Simulation summary

Mg2Cu2AsP in Imma / r²SCAN / formation energy -0.46 eV/atom